Crystal; Space group; Case; Theory; Result
TiP2O7 (titanium(IV) pyrophosphate); C2/c, monoclinic; -; DFT-r2SCAN; "electrons per atom (filled shells, Ti 3d) 1.9; band centre from the valence band top (filled shells, Ti 3d) -3.76 eV; electrons per atom (filled shells, P 3p) 1.1; band centre from the valence band top (filled shells, P 3p) -5.30 eV; electrons per atom (filled shells, O 2p) 5.0; band centre from the valence band top (filled shells, O 2p) -2.84 eV"
KBS2O8; P4/ncc, tetragonal; -; r2SCAN shifted to the HSE06 gap; "onset of direct absorption at 1 per μm 9.67 eV; calculated onset above band gap 1.13 eV; onset of direct absorption at 10 per μm 10.03 eV; direct absorption at 589 nm 0.00 per μm; efficiency of an ideal solar cell 0.5 μm thick by direct absorption 0.0 %"
Ti3BTe; P21/m, monoclinic; -; DFT-r2SCAN; "electrons per atom (filled shells, Te 5p) 4.3; band centre from the Fermi level (filled shells, Te 5p) -5.05 eV"
Y3Pd3Al2 intermetallic; P63/mcm, hexagonal; -; DFT-r2SCAN; volume 20.3 Å³ per atom
europium zinc silicide (EuZn2Si2); I4/mmm, tetragonal; -; DFT-r2SCAN; volume 18.2 Å³ per atom
NbMnRuAl intermetallic; F-43m, cubic; -; DFT-r2SCAN; net moment 0.00 μB per atom
Pt2FeAl intermetallic; I4/mmm, tetragonal; -; DFT-r2SCAN; bulk modulus 213 GPa
OsK2NCl5; Pnma, orthorhombic; -; DFT-r2SCAN; "electrons per atom (filled shells, K 3p) 6.0; band centre from the valence band top (filled shells, K 3p) -12.37 eV; electrons per atom (filled shells, Os 5d) 5.7; band centre from the valence band top (filled shells, Os 5d) -4.00 eV; electrons per atom (filled shells, N 2p) 3.3; band centre from the valence band top (filled shells, N 2p) -4.04 eV"
RbK2TiCl6; P1; -; r2SCAN+U+rVV10; "electrons per atom (filled shells, Rb 4p) 6.0; band centre from the valence band top (filled shells, Rb 4p) -10.14 eV; electrons per atom (filled shells, K 3p) 6.0; band centre from the valence band top (filled shells, K 3p) -13.01 eV; electrons per atom (filled shells, Ti 3d) 2.4; band centre from the valence band top (filled shells, Ti 3d) -2.50 eV"
barium indium plutonium oxide (Ba4InPu3O12); Im-3m, cubic; -; DFT-r2SCAN; "nearest neighbours (Pu–O) 2.16 Å; nearest neighbours (In–O) 2.18 Å; nearest neighbours (Ba–O) 3.07 Å"
C14H13N3O3S; P21, monoclinic; -; r2SCAN+rVV10; mean electron mass 5.20 electron masses
HoSeO3Cl; Pnma, orthorhombic; -; DFT-r2SCAN; "electrons per atom (filled shells, O 2p) 4.9; band centre from the valence band top (filled shells, O 2p) -2.41 eV"
sodium gold oxide (NaAuO); I4/mmm, tetragonal; -; r2SCAN shifted to the HSE06 gap; "refractive index at 589 nm (across c) 2.44; refractive index at 589 nm (along c) 2.19"
AgNbP2O8; C2/m, monoclinic; -; DFT-HSE06; calculated band gap 2.99 eV
barium rhodium ruthenium oxide (Ba8Rh3RuO16); I4/mmm, tetragonal; -; DFT-r2SCAN; "states at the Fermi level per eV per atom of its element (Ba 5d) 0.037; states at the Fermi level per eV per atom of its element (Rh 4d) 1.30; states at the Fermi level per eV per atom of its element (Ru 4d) 0.24; states at the Fermi level per eV per atom of its element (O 2p) 0.20"
MoRu4Al3 intermetallic; P4/mmm, tetragonal; recoil-free γ-ray resonance absorption by ruthenium-99; DFT-r2SCAN; "isomer shift against Ru metal (Ru) -0.31 mm/s; quadrupole coupling (Ru) 0.21 mm/s; field gradient Vzz (Ru) 2.65 ×10²¹ V/m²; field gradient's asymmetry (Ru) 0.06"